First-principles data

- In3Al4P3As4 (No. 160): r2SCAN lowest optical phonon frequency at Γ (imaginary shown as negative) 33.89 1/cm, isotropic average of the lattice thermal conductivity tensor at 300 K 20.76 W/m-K, lattice thermal conductivity perpendicular to the c axis at 300 K 25.30 W/m-K, κ_ph ∥ c at 300 K 11.68 W/m-K, direction-averaged lattice contribution to the thermal conductivity at 300 K with every element isotopically pure 20.80 W/m-K
- LiMgInO3 (No. 44): rSCAN (remark: doubtful: it includes the strain energy of another functional's geometry) formation enthalpy -2.33 eV per atom
- Ga3NSb2 (No. 119): HSEsol lowest optical phonon frequency at Γ (imaginary shown as negative) 39.72 1/cm
- GaAlN2 (No. 160): RS-DDH+SOC calculated band-gap energy 4.26 eV